Compound, System, Theory, Remark, ¹⁷O quadrupolar coupling constant C_Q [MHz], Quadrupolar asymmetry parameter ηQ
Ga₂O₃ (amorphous), "O atom (bonded to 3 Ga; 3.06 Å from the defect) at an O vacancy (charge 0; the missing O was bonded to 3 Ga; nearest metals Ga at 1.7 Å, Ga at 1.7 Å, Ga at 2.1 Å, Ga at 3.1 Å and Ga at 3.2 Å)", r²SCAN, such values missed their lab check; a learned potential made the glass, 6.34, 0.36